Computed values

| compound | system | method | result |
|---|---|---|---|
| transition state in the aqueous cleavage of the Ge-H bond of Ge(SiH3)(OH)2-H (a cluster model of SiGe) by HF | 3 further explicit waters, etchant at 1 mol/L, direct path with no adduct; at this point: Ge-F forms, Ge-H breaks and H transfer | B3LYP-D4/C-PCM | Ge-H distance (bond to the leaving group) 1.838 Å; magnitude of the imaginary frequency 636 cm-1; Ge-F distance (forming bond) 1.875 Å; angle between the forming bond and the bond to the leaving group 176 degrees |
| the transition state of the gas-phase protolysis GeH4 + CH3OH → GeH3OCH3 + H2 | singlet path | ωB97X-D3(BJ) | Ge-H distance (breaking bond) 1.93 Å; Ge-H Mayer bond order (breaking bond) 0.49; H-O distance (breaking bond) 1.14 Å; H-O Mayer bond order (breaking bond) 0.51; Ge-O distance (forming bond) 2.01 Å; Ge-O Mayer bond order (forming bond) 0.52 |
| transition state in the aqueous cleavage of the Ge-H bond of GeH(GeH3)2-H (a cluster model of germanium) by HO2⁻ (keeping its O-O bond) | 3 further explicit waters, etchant at 1 mol/L, direct path with no adduct; at this point: Ge-O forms, Ge-H breaks and H transfer | B3LYP-D4/C-PCM | Ge-H distance (bond to the leaving group) 2.040 Å; magnitude of the imaginary frequency 1006 cm-1; Ge-O distance (forming bond) 1.936 Å; angle between the forming bond and the bond to the leaving group 76 degrees |
| gaseous GeH | - | PBE0-D3(BJ) | Ge-H distance (centre to ligand) 1.597 Å; intrinsic atomic orbital charge on the central Ge 0.10 e; Bader charge on the central Ge 0.42 e |
| aqueous Ge(GeH3)2F-H | before any attack on the bond shown by the dash | B3LYP-D4/C-PCM | Ge-H distance (bond to the leaving group) 1.546 Å |
| gaseous GeH3(tBu) | name: (tert-butyl)germane | ωB97X-D3(BJ) | Ge-H distance (center to ligand) 1.541 Å; Ge-C distance (center to ligand) 1.966 Å; C-Ge-H angle 110 degrees; H-Ge-H angle 109 degrees |
| gaseous GeH(SiH3)⁻ | doublet, anion of: hydrido(silyl)germanium | ωB97X-D3(BJ) | Ge-H distance (center to ligand) 1.609 Å; Ge-Si distance 2.405 Å; H-Ge-Si angle 90 degrees |
| third transition state in the aqueous cleavage of the Ge-H bond of Ge(GeH3)(OH)2-H (a cluster model of germanium) by F⁻ | 3 further explicit waters, etchant at 1 mol/L, associative path; at this point: 2 H transfers | B3LYP-D4/C-PCM | Ge-H distance (bond to the leaving group) 3.667 Å; magnitude of the imaginary frequency 1109 cm-1 |